DFT results

Compound & Symmetry & Case & Theory & Remark & Result \\
\hline
hafnia & Pca2$_{1}$ & Ta–Si defect pair ($\mathrm{Ta_{Hf}}$–$\mathrm{Si_{Hf}}$), lowest-energy configuration for each charge state & DD-r2SCAN & the supercell may bias an open shell's anisotropy; not checked against measurements & biaxial strain coefficient of the formation energy ((001) plane, tensile strain positive) in charge state -2, Fermi energy at the valence-band maximum -196 meV/%; slope of defect formation energy vs. tensile strain, uniaxial stress along [100], charge -2, Fermi level at the valence band edge -35 meV/% \\
alpha-Al2O3 & R-3c & Hf on Al's site next to a vacancy of O, in its lowest form at each charge & HSE06 & the supercell may bias an open shell's anisotropy; not checked against measurements & rate of change of formation energy with (001) in-plane biaxial tensile strain at charge 0 -202 meV/%; minimum ∂E$_{form}$/∂ε over orientations, uniaxial tension along [100] with lateral relaxation, charge state 0 -89 meV/%; highest slope of formation energy vs. tensile strain among defect orientations, uniaxial stress along [100], charge 0 -34 meV/% \\